DFT results

PBEsol predicts that Ca_{Sc} in hexagonal delafossite ScCuO₂ (1 in 8) has a substitutional energy of 2.89 eV.
vdW-DF-cx predicts that the Ag₂PdSnF₈(110) surface (P1̄, triclinic) (3.7 Å film) (remark: doubtful: it includes the strain energy of another functional's geometry) has a surface energy γ of 0.26 J/m².